Simulation summary

With r²SCAN+rVV10//rev-vdW-DF2, we obtain for MoCp(CO)2(NO) adsorbed on Mo(321) precovered with 1.8 (Cp) per nm² (surface cell area 1.67 nm²) (remark: the same calculation in rev-vdW-DF2 missed its lab check on clean surfaces; an adsorbed state may be short-lived) an adsorption energy E_ads (negative = bound) of -6.37 eV.

With ωB97M-V//r²SCAN+rVV10, we obtain for SF4 adsorbed on α-cristobalite SiO2(101) with 2.4 OSiMe3 and 2.4 OH per nm² (coverage 0.61 per nm², intact) (remark: not checked against measurements; distant slab atoms move, so it may depend on the cell's size; one of several forms of this termination; at best metastable, as a reacted form is lower in r2SCAN+rVV10) an adsorption energy (negative if bound) of -0.50 eV.

With rev-vdW-DF2, we obtain for C2H2 adsorbed on Ni(111) (remark: this method missed its lab check) an adsorption energy E_ads (negative = bound) of -2.83 eV and a formation energy relative to CH₄(g) and H₂(g) of 1.68 eV.

Calculations on CH₃CH₂CH₂N(CH₃)CH₃* on Al-terminated θ-CuAl₂(001) with rev-vdW-DF2 (remark: this method missed its lab check) yield an adsorption energy E_ads (negative = bound) of -1.05 eV and a formation energy referenced to gas-phase CH₄, NH₃ and H₂ of 2.79 eV.